Computed values

When the reaction Mo((CH3)3CN)2Cl2* → Mo(CH3C(CH2)(CH3)N)((CH3)3CN)Cl2* + H* on Mo(110) precovered with 5.7 CH3 per nm² (1.75 nm² cell) is calculated with optB88-vdW//rev-vdW-DF2 (remark: the same calculation in rev-vdW-DF2 missed its lab check on clean surfaces' barriers; a ligand has nearly left the adsorbed molecule), the activation barrier relative to the adsorbed reactant is 0.99 eV. We ran RPBE//rev-vdW-DF2 on the reaction HCHO* → CH2* + O* on Rh(111) precovered with 1.3 hfac per nm² (1.57 nm² cell, hfac: hexafluoroacetylacetonate) and found that its activation barrier relative to the adsorbed reactant is 1.10 eV and its reverse activation barrier from the separately adsorbed products is 1.21 eV.